First-principles data

r2SCAN+rVV10 predicts that Mg2NiO3 in Immm (remark: doubtful) has an electron effective mass m* of 2.28 mₑ.
r²SCAN gives Sr2CdO3 in Immm an electron effective mass m* of 0.34 mₑ.
AK13 gives RbNaTeCl6 in P312 (remark: doubtful) an electron effective mass m* of 6.34 mₑ.
MVS gives rhombohedral ScWN3 in R3c an electron effective mass m* of 0.61 mₑ.
LDA gives monoclinic AgZn2AlS3O in Cm an electron effective mass m* of 0.19 mₑ.
rVV10 predicts that triclinic NiSe6IBr in P1 has an electron effective mass m* of 0.83 mₑ.
LDA gives trigonal ScIn5N6 in P3m1 an electron effective mass m* of 0.07 mₑ.
r²SCAN predicts that orthorhombic ordered Rb0.5Li0.5I in Immm has an electron effective mass m* of 0.35 mₑ.